| formula | method | energy relative to the initial configuration [eV] |
|---|---|---|
| Si: silicon with 2 C and 1 O added, and 1 Si removed, structure e55f40 | PBEsol | -0.65 |